DFT results

Q: What does PBE0 give for α-strontium metasilicate ((010) biaxial strain, ε_∥ = -1.5%, ε_⊥ = 0)?
A: The calculated lowest direct bandgap is 7.328 eV.

Q: What does HSE06 give for La3NbO7 (Pnma)?
A: The calculated lowest direct bandgap is 4.484 eV and the directional harmonic mean hole mass ⟨1/m_h*⟩⁻¹ is 2.396 m_0.

Task: estimate the LDA result for triclinic C8H26Ga2N4 (P-1).
Answer: calculated lowest direct bandgap 3.432 eV

Task: estimate the r²SCAN result for rhombohedral ScZnGaO4 (R3m) ((0001) plane strained biaxially by -1.2%).
Answer: calculated lowest direct bandgap 2.858 eV

Task: estimate the GW (G0W0 from r2SCAN) result for stannite Cu2HgSiTe4 (I-42m) (at p = 3 GPa).
Answer: calculated lowest direct bandgap 0.805 eV

Q: What does HSE06 give for orthorhombic ordered Cs0.5Na0.5Mg0.5Cd0.5Bi (Pmm2)?
A: The calculated lowest direct bandgap is 0.288 eV.

Task: estimate the HSE06 result for triclinic RbPH (P1) (lattice fixed to that of CsPH).
Answer: calculated lowest direct bandgap 2.645 eV, polycrystalline shear modulus in the Voigt-Reuss-Hill approximation 3.98 GPa, VRH-averaged elastic modulus E 9.48 GPa, Voigt-Reuss-Hill Poisson ratio ν_VRH 0.191, longitudinal acoustic velocity (polycrystalline average) 2.304 km/s and v_t (polycrystal) 1.424 km/s

Q: What does GW (G0W0 from HSE06) give for InBN2 (P3m1)?
A: The calculated lowest direct bandgap is 2.111 eV.

Task: estimate the DD-RSH-CAM result for trigonal SrZrP2O8 (P-3m1).
Answer: calculated lowest direct bandgap 7.821 eV

Task: estimate the HSE06 result for trigonal ZrSn2PtS8 (P3m1).
Answer: calculated lowest direct bandgap 2.049 eV

Task: estimate the r²SCAN result for Ca2Sn4Se3S3 (P2/m).
Answer: calculated lowest direct bandgap 0.588 eV

Q: What does HSE06 give for B6As5Sb (Pm) (-2% biaxial strain in the (100) plane)?
A: The calculated lowest direct bandgap is 1.664 eV, the directional harmonic mean hole mass ⟨1/m_h*⟩⁻¹ is 0.238 m_0, the E_strained − E_unstrained is 13.15 meV per atom and the mean biaxial stress (tension positive) is -7.578 GPa.

Task: estimate the PBE0-1/3 result for rhombohedral Ga2Al3NAs4 (R3m).
Answer: calculated lowest direct bandgap 1.302 eV

Task: estimate the HSE06 result for trigonal ordered Sc0.5Ga0.5Y3N4 (P3m1).
Answer: calculated lowest direct bandgap 2.081 eV, directional harmonic mean hole mass ⟨1/m_h*⟩⁻¹ 0.349 m_0 and median photon energy hν for optical transitions 6.707 eV

Q: What does PBEsol give for rhombohedral Al6MoO12 (R-3)?
A: The calculated lowest direct bandgap is 2.545 eV.

Q: What does r2SCAN+D3(BJ) give for orthorhombic C2H6O2S (Cmcm)?
A: The calculated lowest direct bandgap is 6.923 eV.